amorphous SiO2 with 4.1 OH per nm², band of the O-H stretch of hydrogen-bonded OH bonded to Si (mixed with the O-H stretch of weakly hydrogen-bonded OH bonded to Si; the higher in wavenumber of 2 such; one mode per cell) at the reacting site before the step O-H* + O-Si(nPr)Cl2* → (O)2Si(nPr)Cl* + HCl (earlier: Si(nPr)Cl3 binds at O-H and loses Cl as HCl), 1.5 nm² cell; rev-vdW-DF2 (remark: one small patch, and a learned potential made the glass); avg. bond length (stretching bonds): 0.978 Å
amorphous In-Ga oxide (In:Ga = 2:1), O atom (bonded to 3 In and 1 Ga at 1.97 to 2.32 Å), defect-free, quenched sample 5; HSE06 on r2SCAN geometries (remark: such values missed their lab check; a learned potential made the glass); electric quadrupole coupling constant C_Q of the O-17 nucleus: 1.76 MHz